SrCaPCl (space group P3m1) by r2SCAN (remark: doubtful) → reciprocal of the direction-averaged inverse hole effective mass 1.424 m_0
Zn4Mg2S3Te3 (space group P3m1) by PBEsol → compression modulus 54 GPa
magnesium hexafluorosilicate (space group R-3) by PBEsol → cell volume per atom 11.6 Å^3/atom
VTi2C2Si (space group P63mc) by N12 → density of states within about 0.4 eV of the Fermi energy 0.395 states/eV per atom
BaSr2MgSi2O8 (space group P-3m1), on the lattice of BaCa2MgSi2O8 by HSE06 (remark: without LO-TO splitting) → maximum zone-center phonon frequency (no LO-TO splitting) 1069 cm-1
ZnAgCu2 (space group P4/mmm) by rMS-RPBEl → formation enthalpy -0.01 eV/atom
RuO4 (space group C2/c), at 1.5 GPa by rVV10 → lowest Γ-point phonon frequency excluding acoustic modes (imaginary reported as negative) 59.27 cm-1
V2In (space group I4/mmm) by PBEsol+DMFT → highest long-lived on-site d-electron moment in the paramagnetic (PM) phase 0.287 μB, largest instantaneous d-shell moment m_inst 1.941 μB, mass enhancement factor 1.382
Sr2As2O2TeSe2 (space group C2/m) by r2SCAN+D3(BJ) (remark: doubtful) → ε∞ (isotropic average) 12.59, directionally averaged long-wavelength refractive index 3.548
SnCd3Se2Te2 (space group R3m) by HSE06 (remark: doubtful: it includes the strain energy of another functional's geometry) → formation enthalpy -0.45 eV/atom
Mo4S3SeTe4 (space group P3m1), -0.8% biaxial strain parallel to (0001) by r2SCAN+rVV10 (remark: without LO-TO splitting) → maximum zone-center phonon frequency (no LO-TO splitting) 439 cm-1
Cd3MgSSe3 (space group R3m), -1% biaxial strain parallel to (0001) by rev-vdW-DF2 → calculated Eg (direct) 0.763 eV